Calculated properties

With r2SCAN meta-GGA, we obtain for La3Mg7Tl4 [C2/m] a computed band gap of 0.00 eV.

Calculations on Ba3SrNb2O9 [P63/m] with an optimally tuned hybrid with spin-orbit coupling yield a computed band gap of 5.92 eV.

With HSE06 hybrid DFT, we obtain for tetragonal SrMgCl4 [#88] a computed band gap of 6.62 eV.

Calculations on TiTcSn4 [I4/mcm] with r2SCAN meta-GGA yield a computed band gap of 0.00 eV.